Computed values

- (100)-oriented LiAgMoO4 surface (I-4), 5.0 Å film: HSE computed band gap Eg 4.47 eV
- CoGa4Al (I4/mcm), Pb substituting for Al, 1 in 4: DFT-LDA density of states N(E) averaged over approximately EF ± 0.4 eV 0.364 states/eV per atom
- (100)-oriented Ca2Rh2Sb surface (C2/c), 19.2 Å film: MACE-MPA-0 (machine-learned potential) γ_surf 0.91 J/m2
- In2AlAs3 (P21): GW (G0W0 from r2SCAN) computed maximum gap around the Fermi energy 1.137 eV, computed E_LUMO − E_HOMO 1.137 eV
- Co3CuNi (Cm): HSE12s net spin moment 1.45 Bohr magnetons per atom
- MgC2 (P42/mnm), Nb substituting for Mg, 1 in 16: r²SCAN (remark: doubtful: the result may have an error that comes from the set-up or the analysis) maximum site-projected spin moment 0.503 μB
- Sr2ScTiO6 (Fm-3m): OFR2 enthalpy of formation -3.12 eV atom⁻¹
- Ga8Te4Se3S (P1), Cd substituting for Ga (site 3 of 8), 1 in 16: rVV10 (remark: doubtful: the moment doesn't fit the electron count, so bands are partly filled on this k-mesh) total magnetization of the cell 0.514 μB, maximum site-projected spin moment 0.034 μB
- PtNi3Al6 (P3m1): MACE-MPA-0 (machine-learned potential) isotropic shear modulus μ (Hill approximation) 80.71 GPa, Young's modulus (Voigt–Reuss–Hill average) 204.2 GPa, c11 234.8 GPa, c12 91.49 GPa, c13 88.01 GPa, c33 306.8 GPa
- (11-20)-oriented lithium azide surface (R-3m), 8.1 Å film: GW (G0W0 from r2SCAN) (remark: doubtful) computed band gap Eg 7.80 eV
- LiNbO3-type zinc metastannate (R3c), Si substituting for Sn, 1 in 8: r²SCAN unit-cell parameter a 5.226 angstrom, unit cell dimension c 13.90 angstrom, doped-site bond distance d_avg, averaged over the 6 nearest neighbours 1.854 angstrom, lattice volume change on a per-atom basis -3.034 %
- ZnAl4GeN6 (Cm), neutral vacancy on the N sublattice (site 3 of 4), 36-atom cell, from the pure elements: r²SCAN E_form 4.27 eV
- Zr3Zn4In2 (C2/m), (001) surface, 14.7 Å film: r2SCAN+D3(BJ)-ATM density of states N(E) averaged over approximately EF ± 0.2 eV 0.420 states/eV per atom
- La2Co2BC3 (P1): GGA-PBEsol (remark: doubtful: the average over energy may be far from the value at the Fermi level itself, and can even change the other way) density of states N(E) averaged over approximately EF ± 0.4 eV 0.516 states/eV per atom
- Rh8Al (I4/mmm), neutral B in an interstitial position, 27-atom cell: GGA-PBEsol density of states N(E) averaged over approximately EF ± 0.4 eV 1.245 states/eV per atom
- HfMoSn3Se10 (Cm), sheet, 2 layers: r2SCAN+rVV10 computed band gap Eg 0.00 eV
- hP12-tungsten diboride (P63/mmc), Bi substituting for W, 25% Bi: r²SCAN doped-site bond distance d_avg, averaged over the 10 nearest neighbours 3.048 angstrom, lattice volume change on a per-atom basis 17.44 %
- ordered Ta0.5Nb0.5W3 (Imm2): r2SCAN+SOC density of states N(E) averaged over approximately EF ± 0.2 eV 0.340 states/eV per atom
- (010)-oriented GaAlNSb surface (Cc), 11.2 Å film: MS1 E_vac − E_CBM 3.78 eV
- TaNbMoP3 (Cm), (010) surface, 6.5 Å film: r²SCAN density of states N(E) averaged over approximately EF ± 0.2 eV 0.692 states/eV per atom
- SrMg2In6 (Immm), neutral vacancy on the Sr sublattice, 36-atom cell, from the pure elements: PET-OMAD-S (machine-learned potential) E_form 2.24 eV
- (010)-oriented Sc5Bi surface (Cmmm), 20.9 Å film: r2SCAN+SOC vacuum work function 3.61 eV
- MnGa5 (Cm): GGA-PBEsol unit-cell parameter a 8.901 angstrom, unit-cell parameter b 8.901 angstrom, unit cell dimension c 9.607 angstrom
- (001)-oriented indium niobate surface (P2/c), 10.3 Å film: GGA-PBEsol γ_surf 1.26 J/m2